First-principles data

* Ba5HTe2F7 [P1, triclinic]: r²SCAN+rVV10 volume 22.9 Å³ per atom
* Mn2O3 [R-3, rhombohedral]: r²SCAN+rVV10 computed least direct gap 1.04 eV [experimental value: Mn2O3 (ζ, perovskite, P-1): band gap 0.45 eV (direct)]
* Mo4As2Se11 [P3, trigonal]: r²SCAN+D4 net magnetic moment 0.00 μB per atom
* NbW8Cr [P4/mmm, tetragonal]: r2SCAN formation energy 0.04 eV per atom
* AcMnSiF [P4/nmm, tetragonal]: r2SCAN volume 19.7 Å³ per atom
* Ba2YRuO6 [Fm-3m]: PBE formation energy -2.46 eV per atom
* CsInCrSe3 [Cmcm]: r²SCAN+rVV10 volume 30.9 Å³ per atom
* WReCo2B2 [Pmc21]: r2SCAN formation energy -0.30 eV per atom